First-principles data

crystal & system & method & remark & log10(k_rev/s⁻¹) at 300 °C, per site at unit coverages \\
\hline
reaction Mo(CH2CHCH2)Cp(CO)2* + O* → Mo(cyclo[CCHCHCHCH])(CH2CHCH2)(CO)2* + OH* on Mo(111) & - & harmonic transition-state theory on rev-vdW-DF2 & this method missed its lab check on barriers & 5.5 \\
CNH2* dissociation to CNH* + H* on Si-terminated PtSi(011) (cell axes ordered b < a < c) & - & harmonic transition-state theory on RPBE//rev-vdW-DF2 & - & 3.5 \\
the reaction cyclo[CH(Si)CHCHCHCH]* → (Cp)* + Si* on Si-terminated tetragonal MoSi2(112) & - & harmonic transition-state theory on optB88-vdW//rev-vdW-DF2 & the same calculation in rev-vdW-DF2 missed its lab check on barriers; the surface itself rearranges & 9.5 \\
reaction Ru(CH3C(O)CC(CH3)O)(acac)(CO)2* → Ru(acac)(CO)2* + CH3C(O)CC(CH3)O* on Al-terminated RuAl(100) & acac: acetylacetonate & harmonic transition-state theory on optB88-vdW//rev-vdW-DF2 & the same calculation in rev-vdW-DF2 missed its lab check on barriers; the barrier may be too low, as DFT didn't follow the whole path & -0.7 \\
surface dissociation step BBB* + * → B2* + B* on Al/Sc-terminated Al3Sc(111) & - & harmonic transition-state theory on optB88-vdW//rev-vdW-DF2 & the same calculation in rev-vdW-DF2 missed its lab check on barriers; the surface itself rearranges; an adsorbed atom has sunk below the surface & -2.3 \\
surface dissociation step SiClI2* + * → SiI2* + Cl* on Ni/Si-terminated NiSi(111) & - & harmonic transition-state theory on rev-vdW-DF2 & this method missed its lab check on barriers; the surface itself rearranges; a bond is so stretched that an adsorbate may be little more than its pieces & 4.4 \\
reaction Ru(acac)(CO)* → Ru(acac)* + CO* on Ru(10-11) & acac: acetylacetonate & harmonic transition-state theory on rev-vdW-DF2 & this method missed its lab check on barriers; close to its periodic image, so may depend on the cell's size & 8.8 \\
cleavage of AlH(CH3)2Cl* into AlH(CH3)Cl* and CH3* on γ-TiAl(110) terminated by Al & - & harmonic transition-state theory on optB88-vdW//rev-vdW-DF2 & the same calculation in rev-vdW-DF2 missed its lab check on barriers; a lower path, on which other bonds change too, may exist; further bonds break past the saddle & 8.4 \\